Computed values

cubic GaCo2Al (space group No. 225) by GGA-PBEsol => formation energy per atom -0.48 eV atom⁻¹
monoclinic GaInSe2Te (space group No. 8) by rVV10 => bulk modulus B_0 32 GPa
K2NaGaI4 (space group P2/m) by r²SCAN => static relative permittivity 11.4
tetragonal ZnAu2GeSe4 (space group No. 82) by DFT-LDA => formation energy per atom -0.17 eV atom⁻¹